Calculated properties

With HSE06, we obtain for a Si dangling bond (two O neighbors and one Si neighbor) near the interface between SiO₂ and Si₀.₇₅Ge₀.₂₅(110) pseudomorphically strained to Si (1.4 Å into the amorphous SiO2 from interface 1, total charge -1, reaction: Si-H + H in a bond of the channel → bare Si + H2) (remark: one path at one site in one model; the bonds that change differ from those named; this method missed its lab check) an energy of the initial state relative to the neutral dangling bond alone, H2 in the gas and an electron at the conduction edge of Si0.75Ge0.25 of -0.61 eV and an energy of the transition state relative to the neutral dangling bond alone, H2 in the gas and an electron at the conduction edge of Si0.75Ge0.25 of 1.55 eV.

With HISS, we obtain for •Si≡(Ge,O,Si) dangling bond near the interface of the HfO₂/SiO₂/Si₀.₇₅Ge₀.₂₅(001) stack with the Si₀.₇₅Ge₀.₂₅ strained to Si (0.6 Å into the Si0.75Ge0.25 from interface 1, the upper (001) face of Si0.75Ge0.25 against SiO2, total charge -1, reaction: Si-H + H in a bond of the channel → bare Si + H2) (remark: one path at one site in one model; the bonds that change differ from those named; an end point may not be fully relaxed; the same calculation in HSE06 missed its lab check) an energy of the initial state relative to the neutral dangling bond alone, H2 in the gas and an electron at the conduction edge of Si0.75Ge0.25 of 1.01 eV and an energy of the final state relative to the neutral dangling bond alone, H2 in the gas and an electron at the conduction edge of Si0.75Ge0.25 of -0.01 eV.